DFT results

According to r2SCAN+rVV10, a shorted capacitor of polar (Pca21) Hf0.5Zr0.5O2 (001) between Ta-ended TaN(111) electrodes (8 cation planes thick, ordered alloy, rock-salt TaN strained to fit the film, abrupt single-domain model, polarization counted from cubic fluorite, with 1/2 F added for each outermost cation at its top interface, polarized toward the top interface) (remark: not checked against measurements) has an average out-of-plane polar off-centering of cations relative to anions in the bulk of 0.29 Å. According to r2SCAN+rVV10, a w-GaN(0001) capacitor (V(110) electrodes, shorted, V = 0) (N = 8 cation layers, bcc V electrodes in-plane strained to the film, one domain) (remark: not checked against measurements) has an average out-of-plane polar off-centering of cations relative to anions in the bulk of 0.64 Å. According to r2SCAN+rVV10, ferroelectric orthorhombic (Pca2_1) Hf₀.₅Zr₀.₅O₂(111) sandwiched between short-circuited Pt(111) electrodes (6 cation planes thick, ordered alloy, fcc Pt strained to fit the film, abrupt single-domain model, polarization counted from cubic fluorite, with La in place of all the outermost cations and 1/2 O removed for each outermost cation at its top interface, polarized toward the top interface) (remark: not checked against measurements) has an average out-of-plane polar off-centering of cations relative to anions in the bulk of 0.17 Å. At the r2SCAN+rVV10 level, a short-circuited CoSi₂(001)/Hf₀.₅Zr₀.₅O₂(001)/CoSi₂(001) capacitor with a ferroelectric Pca2_1 film and Si-terminated electrodes (8 cation planes thick, ordered alloy, fluorite-type CoSi2 strained to fit the film, abrupt single-domain model, polarization counted from cubic fluorite, with 1/2 O removed and 1/2 N added for each outermost cation at its top interface, polarized away from the top interface) (remark: not checked against measurements) shows an average out-of-plane polar off-centering of cations relative to anions in the bulk of 0.29 Å. According to r2SCAN+rVV10, a shorted capacitor of polar (Pca21) Hf0.5Zr0.5O2 (001) between Ti-ended TiN(111) electrodes (8 cation planes thick, ordered alloy, rock-salt TiN strained to fit the film, single domain, polarization counted from cubic fluorite, with Ga in place of all the outermost cations and 1/2 O removed for each outermost cation at its top interface, polarized away from the top interface) (remark: not checked against measurements; the film became distorted at an interface) has an average out-of-plane polar off-centering of cations relative to anions in the bulk of 0.29 Å.